DFT results

When an isolated TiO2(101) slab of 6 cation layers cleaved from bulk anatase (I41/amd) (2×1, bare, 2 Sc for Ti and 1 O vacancy per cell (39 Å²), dopants in the cation layer just beneath the outermost one) is calculated with r2SCAN on r2SCAN+rVV10 geometries (remark: the same calculation in r2SCAN+rVV10 missed its lab check), the energy of segregation from the centre of the film (negative if favourable) is 0.091 eV per Sc.

When an unsupported 6-cation-layer (001) slab cleaved from ferroelectric o-Hf0.5Zr0.5O2 (Pca21) (polar axis c, Hf and Zr in alternating planes, 1×2 cell, with 2 OH⁻ on the positive face and 2 H⁺ on the negative face, doped with 2 Sc for Hf and 1 O vacancy per 53 Å² cell, dopants in the outermost cation layer at the positive face) is calculated with r2SCAN+rVV10 (remark: this method missed its lab check; includes a lasting rearrangement of the host; includes a rearrangement of a face with the dopants in the middle), the energy of segregation from the centre of the film (negative if favourable) is -0.138 eV per Sc.

When a free-standing La2O3 (0001) thin film of 6 cation layers (hexagonal, P-3m1) (p(2×2), bare surfaces, 1 Sc_La per 53 Å² cell in the first subsurface cation layer, hkl on a = 3.9, b = 3.9, c = 6.1 Å) is calculated with PBEsol on r2SCAN+rVV10 geometries (remark: the same calculation in r2SCAN+rVV10 missed its lab check), the energy of segregation from the centre of the film (negative if favourable) is -0.169 eV per Sc.